Within r2SCAN+rVV10, cubic BiAc$_{3}$S$_{3}$ (P2$_{1}$3) is found to have a G-modulus of 24 GPa and a Young's modulus (Y) of 62 GPa.
the hexagonal Ir$_{2}$Mg (10$\bar{1}$2) surface (P6$_{3}$/mmc) was studied in r2SCAN, where its work function φ equals 4.53 eV.
Within r2SCAN+rVV10, monoclinic Pd$_{4}$Rh$_{3}$Mn$_{2}$Mg$_{4}$Ba$_{2}$ (Cm) is found to have an atomic volume of 20.4 Å^3/atom.
hexagonal AlSc$_{2}$Cu$_{3}$O$_{6}$ (P6$_{3}$/mcm) was studied in r2SCAN, where its G-modulus equals 59 GPa and its Young's modulus (Y) equals 157 GPa.